DFT results

According to rev-vdW-DF2//r2SCAN+rVV10, SiMe3(NMe2) adsorbed on β-Si3N4(0001) with 6.0 Cl and 6.0 NH per nm² (coverage 0.67 per nm², intact) (remark: not checked against measurements) has an adsorption energy (negative if bound) of -0.39 eV.
At the r2SCAN+rVV10//rev-vdW-DF2 level, H atom transfer from adsorbed CH<sub>3</sub>NH<sub>2</sub> to the Al-terminated Ni<sub>2</sub>Al<sub>3</sub>(10-11) surface, leaving CH<sub>3</sub>NH* (remark: the same calculation in rev-vdW-DF2 missed its lab check) shows an activation barrier from the adsorbed reactant of 0.93 eV and an energy of the transition state relative to the gas-phase reactant of -0.49 eV.
According to HSE06, interstitial Pd in wurtzite CdSe (space group P63mc) (with the pure elements as reservoirs) (remark: a lower state may be missing; a hybrid suits this metal reservoir poorly; not checked against measurements) has a formation energy with Fermi level in mid gap of 0.82 eV, a most stable charge with Fermi level in mid gap of 0.00 e, a formation energy with Fermi level at valence band top (charge +1) of 0.26 eV and a formation energy with Fermi level at valence band top (charge 0) of 0.82 eV.
At the r²SCAN level, the H-C pair (H<sub>i</sub>–C<sub>Ge</sub>) in diamond-cubic germanium (space group No. 227) (at the measured lattice, charge 0, C3v symmetry, atom: the defect's C, with 1 H and 3 Ge as neighbours) shows an on-site force constant (stiffest axis, with all other atoms held) of 32.6 eV/Å², an on-site force constant (middle axis, with all other atoms held) of 13.8 eV/Å² and an on-site force constant (softest axis, with all other atoms held) of 13.8 eV/Å².
At the LDA level, polar orthorhombic (Pca21) ZrO2 with Ca on 3.12% of the cation sites and W on 3.12% of the cation sites (stress-free, one quasi-random Zr30CaWO64 cell, uniform polarization reversal through the tetragonal structure) (remark: the same calculation in r2SCAN+rVV10 missed its lab check; real films switch at far lower fields) shows an intrinsic coercive field from the path's steepest slope (forward) of 9.6 MV/cm and an intrinsic coercive field from the path's steepest slope (backward) of 10.0 MV/cm.
According to r2SCAN+rVV10, the band of the rock of CH3 bonded to C (mixed with the C-C stretch of CH3 bonded to C; 2 modes per cell) at the reacting site after the step O-H* + Ru(EtCp)2 → O-Ru(EtCp)* + EtCpH on hydroxyl-covered (0001) face of alpha-Al<sub>2</sub>O<sub>3</sub> with 15.3 bridged OH groups/nm² (cell area 1.4 nm²) (remark: the product may have lower forms) has a share of the named motion in the band of 35 %.
At the r2SCAN+rVV10 level, the band of the Hf-Cl stretch of Cl bonded to Hf (2 modes per cell) at the reacting site after the step O-HfCl3* + MeNH2 → O-HfCl2(NHMe)* + HCl (earlier: HfCl4 binds at O-H and loses Cl as HCl) on alpha-cristobalite SiO<sub>2</sub> (101) surface carrying 4.9 × 10¹⁴ single silanols/cm² (cell area 1.6 nm²) (remark: the product may have lower forms) shows a mean length of the stretching bonds of 2.365 Å and a Cartesian force constant between the bond's two atoms (along the bond) of 12.0 eV/Å².
According to PBEsol, the band of the symmetric C-H stretch of CH3 bonded to Si (3 modes per cell) at the reacting site after the step O-H* + SiMe3(NMe2) → O-SiMe3* + HNMe2 on a-HfO<sub>2</sub> (6.7 OH/nm²) (cell area 1.2 nm²) (remark: such values missed their lab check in r2SCAN+rVV10; one small patch, and a learned potential made the glass; the product may have lower forms) has a harmonic wavenumber (intensity-weighted mean) of 2935 cm-1.